AuSb in Fm-3m was studied in DFT-r2SCAN, where its density equals 11.42 g/cc, its energy above the convex hull of competing phases equals 25 meV atom⁻¹ and its density of states at the Fermi level equals 0.46 per eV per atom.
Within r2SCAN+rVV10, Na2SnBi in #123 is found to have a density of 5.82 g/cc, an energy above the convex hull of competing phases of 58 meV atom⁻¹, an E_coh of 2.36 eV atom⁻¹ and a density of states at the Fermi level of 0.40 per eV per atom.
Within r2SCAN+rVV10, TaNBr in #59 is found to have a density of 7.96 g/cc, an energy above the convex hull of competing phases of 66 meV atom⁻¹, an E_coh of 6.05 eV atom⁻¹ and a density of states at the Fermi level of 0.20 per eV per atom.
Within r2SCAN+rVV10, NaSrSn in #194 is found to have a density of 3.88 g/cc, an energy above the convex hull of competing phases of 113 meV atom⁻¹, an E_coh of 2.63 eV atom⁻¹ and a density of states at the Fermi level of 0.81 per eV per atom.
Within DFT-r2SCAN, Ra4BiS5 in #87 is found to have a density of 6.22 g/cc, an energy above the convex hull of competing phases of 126 meV atom⁻¹, an E_coh of 4.07 eV atom⁻¹ and a density of states at the Fermi level of 0.15 per eV per atom.
NaMg2Sn2 in P-3m1 was studied in DFT-r2SCAN, where its density equals 3.78 g/cc, its E_coh equals 2.27 eV atom⁻¹ and its density of states at the Fermi level equals 0.482 per eV per atom.
Au4P2S6 in #12 was studied in r2SCAN+D4, where its density equals 6.38 g/cc and its energy above the convex hull of competing phases equals 69 meV atom⁻¹.
RbMgSb in P4/nmm was studied in r2SCAN+rVV10, where its density equals 3.83 g/cc, its energy above the convex hull of competing phases equals -116 meV atom⁻¹ and its E_coh equals 2.55 eV atom⁻¹.
Within DFT-r2SCAN, Ca2InS2Br3 in #12 is found to have a density of 3.32 g/cc, an energy above the convex hull of competing phases of 40 meV atom⁻¹ and an E_coh of 3.87 eV atom⁻¹.
Zr3PbH in #221 was studied in DFT-r2SCAN, where its density equals 8.71 g/cc, its E_coh equals 4.81 eV atom⁻¹ and its density of states at the Fermi level equals 0.982 per eV per atom.
CaSiN2 in #92 was studied in DFT-r2SCAN, where its density equals 3.22 g/cc and its E_coh equals 5.50 eV atom⁻¹.
NaMoO3 in #221 was studied in r2SCAN+rVV10, where its density equals 4.83 g/cc, its energy above the convex hull of competing phases equals 6 meV atom⁻¹, its E_coh equals 5.36 eV atom⁻¹ and its density of states at the Fermi level equals 0.21 per eV per atom.